Simulation summary

Calculations on a 5-layer stack of MoS2 in AbA CaC AbA CaC AcA stacking (stacking notation starts at the bottom, capitals mark anions) with rev-vdW-DF2 with spin-orbit coupling (remark: not checked against measurements) yield a valence band maximum relative to the vacuum above (at Γ) of -5.494 eV, a share of the valence band maximum on layer 1 from the bottom of 6 %, a share of the valence band maximum on layer 2 from the bottom of 28 %, a share of the valence band maximum on layer 3 from the bottom of 42 %, a share of the valence band maximum on layer 4 from the bottom of 21 % and a share of the valence band maximum on layer 5 from the bottom of 3 %.
Calculations on a 6-layer stack of H-MoTe2 in AbA BcB CaC AbA BcB CaC stacking (stacking notation starts at the bottom, capitals mark anions) with rev-vdW-DF2 (remark: not checked against measurements) yield a valence band maximum relative to the vacuum above of -5.065 eV and a conduction band minimum relative to the vacuum above of -4.369 eV.
Calculations on a parallel bilayer of WS2 in AbA BcB stacking (at +1% biaxial strain, sites lettered from the bottom, anions in capitals) with rev-vdW-DF2 (remark: not checked against measurements) yield a valence band maximum relative to the vacuum above of -5.518 eV and a conduction band minimum relative to the vacuum above of -4.296 eV.
Calculations on the AbA CaC AbA BcB stacking configuration of 4-layer WSe2 (stacking notation starts at the bottom, capitals mark anions) with rev-vdW-DF2 with spin-orbit coupling (remark: not checked against measurements) yield a valence band maximum relative to the vacuum above (at K) of -5.085 eV, a share of the valence band maximum on layer 1 from the bottom of 0.00 %, a share of the valence band maximum on layer 2 from the bottom of 0.00 %, a share of the valence band maximum on layer 3 from the bottom of 1 %, a share of the valence band maximum on layer 4 from the bottom of 99 % and a conduction band minimum relative to the vacuum above (at 0.56 of the way from Γ to K) of -4.174 eV.
Calculations on 3L MoSe2/WSe2/WSe2 (bottom → top, AbA BaB AcA) (site order bottom to top, uppercase = anion, coherently strained layers) with rev-vdW-DF2 (remark: not checked against measurements) yield a valence band maximum relative to the vacuum above of -5.191 eV and a conduction band minimum relative to the vacuum above of -4.142 eV.
Calculations on a parallel bilayer of CdI2-type CaCl2 on InSe in AbbA CaB stacking (site order bottom to top, uppercase = anion, coherently strained layers) with optB86b-vdW (remark: not checked against measurements) yield a valence band maximum relative to the vacuum above of -6.054 eV and a conduction band minimum relative to the vacuum above of -4.517 eV.
Calculations on a 4-layer stack of InSe in AbbA BccB CaaC AccA stacking (stacking notation starts at the bottom, capitals mark anions) with rev-vdW-DF2 with spin-orbit coupling (remark: not checked against measurements) yield a valence band maximum relative to the vacuum above (at 0.15 of the way from Γ to K) of -5.616 eV, a share of the valence band maximum on layer 1 from the bottom of 17 %, a share of the valence band maximum on layer 2 from the bottom of 36 %, a share of the valence band maximum on layer 3 from the bottom of 33 %, a share of the valence band maximum on layer 4 from the bottom of 14 % and a conduction band minimum relative to the vacuum above (at Γ) of -5.032 eV.
With DFT (LDA), we obtain for a parallel bilayer of PtS2 on GaS in AbbA CaB stacking (sites lettered from the bottom, anions in capitals, strained to a common lattice) (remark: not checked against measurements) a valence band maximum relative to the vacuum above of -6.087 eV and a conduction band minimum relative to the vacuum above of -4.735 eV.
Calculations on double-layer α-In2Se3 with an AcBbA lower layer (4-fold side up) and a BcCaB upper layer (4-fold side down) (0.5 GPa pressure applied perpendicular to the layers, first letter is the lowest site, anion sites in capitals) with r2SCAN+rVV10 (remark: not checked against measurements; a layer's own planes slip at some shifts, so it may keep its form only by symmetry) yield a valence band maximum relative to the vacuum above (at 0.30 of the way from Γ to M) of -6.714 eV, a share of the valence band maximum on layer 1 from the bottom of 24 %, a share of the valence band maximum on layer 2 from the bottom of 76 %, a conduction band minimum relative to the vacuum above (at Γ) of -5.783 eV, a share of the conduction band minimum on layer 1 from the bottom of 48 % and a share of the conduction band minimum on layer 2 from the bottom of 52 %.
Calculations on a 5-layer stack of BN in Ab Ca Ab Ca Ac stacking (sites lettered from the bottom, anions in capitals) with HSE06 on r2SCAN+rVV10 geometries (remark: not checked against measurements) yield a valence band maximum relative to the vacuum above (at 0.95 of the way from Γ to K) of -6.626 eV, a share of the valence band maximum on layer 1 from the bottom of 0.00 %, a share of the valence band maximum on layer 2 from the bottom of 0.00 %, a share of the valence band maximum on layer 3 from the bottom of 1 %, a share of the valence band maximum on layer 4 from the bottom of 38 % and a share of the valence band maximum on layer 5 from the bottom of 61 %.
With optB86b-vdW, we obtain for a 3-layer stack of GaSe in AbbA BaaB AbbA stacking (stacking notation starts at the bottom, capitals mark anions) (remark: not checked against measurements) a valence band maximum relative to the vacuum above of -5.497 eV and a conduction band minimum relative to the vacuum above of -4.246 eV.
Calculations on parallel-stacked bilayer MoSe2 in AbA BcB registry (under -1% biaxial strain, stacking listed bottom to top, anions in uppercase) with HSE06 on r2SCAN+rVV10 geometries (remark: not checked against measurements) yield a valence band maximum relative to the vacuum above (at Γ) of -5.674 eV, a share of the valence band maximum on layer 1 from the bottom of 48 %, a share of the valence band maximum on layer 2 from the bottom of 52 %, a conduction band minimum relative to the vacuum above (at 0.55 of the way from Γ to K) of -3.799 eV, a share of the conduction band minimum on layer 1 from the bottom of 57 % and a share of the conduction band minimum on layer 2 from the bottom of 43 %.
With rev-vdW-DF2, we obtain for an antiparallel bilayer of boron phosphide on MoS2 in AbA Cb stacking (site order bottom to top, uppercase = anion, coherently strained layers) (remark: not checked against measurements) a valence band maximum relative to the vacuum above of -5.320 eV and a conduction band minimum relative to the vacuum above of -4.410 eV.
Calculations on the AbbA CaB stacking configuration of the parallel HfS2-on-GaS bilayer (site order bottom to top, uppercase = anion, coherently strained layers) with DFT (LDA) (remark: not checked against measurements) yield a valence band maximum relative to the vacuum above of -6.216 eV and a conduction band minimum relative to the vacuum above of -5.479 eV.
With DFT (LDA), we obtain for a bilayer of PtSSe (S-Pt-Se from the bottom) on H-MoTe2 in AbA CaB stacking (site order bottom to top, uppercase = anion, coherently strained layers) (remark: not checked against measurements) a valence band maximum relative to the vacuum above of -4.794 eV and a conduction band minimum relative to the vacuum above of -4.393 eV.
Calculations on a bilayer of GaSe-type Ga2SSe (Se-Ga-Ga-S from the bottom) on H-MoTe2 in AbA CaaC stacking (sites lettered from the bottom, anions in capitals, strained to a common lattice) with rev-vdW-DF2 (remark: not checked against measurements) yield a valence band maximum relative to the vacuum above of -5.362 eV and a conduction band minimum relative to the vacuum above of -4.403 eV.